{"compound": "Ca6GaN5", "space_group": "P63/mcm, hexagonal", "system": "Li_Ca defect", "method": "r2SCAN with HSE06 band edges", "acceptor ionization energy (0/-1) [eV]": 0.70, "(0/-1) defect level below the bottom of the conduction band [eV]": 0.93}
{"compound": "AgPS", "space_group": "Pnma, orthorhombic", "system": "F_S defect", "method": "HSE06", "remark": "further charges may be stable", "(+1/-1) defect level above the top of the valence band [eV]": 0.65, "(+1/-1) defect level below the bottom of the conduction band [eV]": 0.24}